Calculated properties

Sr₂Pd₄Al₃ (Cmce, No. 64)
functional: DFT (r2SCAN)
mean Bader atomic volume of strontium: 17.6 Å3
mean Bader atomic volume of palladium: 26.4 Å3
mean Bader atomic volume of aluminum: 11.2 Å3